DFT results

[r2SCAN+rVV10 with HSE06 band edges] 1L-HfS2/1L-GaS: conduction band offset (HfS2 relative to GaS) = -1.34 eV
[r2SCAN+rVV10 with HSE06 band edges] 1L-MoTeSe/1L-PtSeS: conduction band offset (MoTeSe relative to PtSeS) = 0.365 eV
[r2SCAN+rVV10 with HSE06 band edges] 1L-SbI3/1L-MoTe2: conduction band offset (SbI3 relative to MoTe2) = -0.307 eV
[r2SCAN+rVV10 with HSE06 band edges] PtSe2 on MgPSe3: conduction band offset (PtSe2 relative to MgPSe3) = -0.507 eV
[r2SCAN+rVV10 with HSE06 band edges] MoS2 on SnS: conduction band offset (MoS2 relative to SnS) = -1.04 eV
[r2SCAN+rVV10 with HSE06 band edges] 1L-MgCl2/1L-Sb2Te3: conduction band offset (MgCl2 relative to Sb2Te3) = 2.68 eV
[r2SCAN+rVV10 with HSE06 band edges] 1L-MoSeS/1L-Mo0.75W0.25Se2: conduction band offset (MoSeS relative to Mo0.75W0.25Se2) = -0.632 eV
[r2SCAN+rVV10 with HSE06 band edges] 1L-SnSe2/1L-TiNBr: conduction band offset (SnSe2 relative to TiNBr) = 0.285 eV
[r2SCAN+rVV10 with HSE06 band edges] 1L-GaS/1L-WSe2: conduction band offset (GaS relative to WSe2) = -0.00186 eV
[r2SCAN+rVV10 with HSE06 band edges] 1L-BiOCl/1L-MoO3: conduction band offset (BiOCl relative to MoO3) = 1.91 eV
[r2SCAN+rVV10 with HSE06 band edges] 1L-WSe2/1L-BiBrTe: conduction band offset (WSe2 relative to BiBrTe) = 0.968 eV
[r2SCAN+rVV10 with HSE06 band edges] 1L-HfSe3/1L-HfS2: conduction band offset (HfSe3 relative to HfS2) = 0.192 eV
[r2SCAN+rVV10 with HSE06 band edges] 1L-HfSSe/1L-WSe2: conduction band offset (HfSSe relative to WSe2) = -1.24 eV
[r2SCAN+rVV10 with HSE06 band edges] InOBr on MoS2: conduction band offset (InOBr relative to MoS2) = -0.112 eV
[r2SCAN+rVV10 with HSE06 band edges] 1L-Mo0.25W0.75Se2/1L-ZrSe2: conduction band offset (Mo0.25W0.75Se2 relative to ZrSe2) = 1.26 eV
[r2SCAN+rVV10 with HSE06 band edges] 1L-CaFI/1L-ZrNBr: conduction band offset (CaFI relative to ZrNBr) = 2.68 eV
[r2SCAN+rVV10 with HSE06 band edges] 1L-PtSTe/1L-Mo0.75W0.25S2: conduction band offset (PtSTe relative to Mo0.75W0.25S2) = 0.257 eV
[r2SCAN+rVV10 with HSE06 band edges] 1L-LaOBr/1L-antimonene: conduction band offset (LaOBr relative to antimonene) = 1.01 eV
[r2SCAN+rVV10 with HSE06 band edges] BN on GeSe: conduction band offset (BN relative to GeSe) = 2.07 eV
[r2SCAN+rVV10 with HSE06 band edges] SnO on MoSTe: conduction band offset (SnO relative to MoSTe) = 1.11 eV
[r2SCAN+rVV10 with HSE06 band edges] 1L-CF/1L-HfS3: conduction band offset (CF relative to HfS3) = 0.480 eV
[r2SCAN+rVV10 with HSE06 band edges] 1L-GeBi2Te4/1L-WSTe (remark: unreliable, as it has next to no gap): conduction band offset (GeBi2Te4 relative to WSTe) = -1.64 eV
[r2SCAN+rVV10 with HSE06 band edges] 1L-Ca(OH)2/1L-PdS2: conduction band offset (Ca(OH)2 relative to PdS2) = 2.93 eV
[r2SCAN+rVV10 with HSE06 band edges] 1L-WTeSe/1L-PtS2: conduction band offset (WTeSe relative to PtS2) = 0.337 eV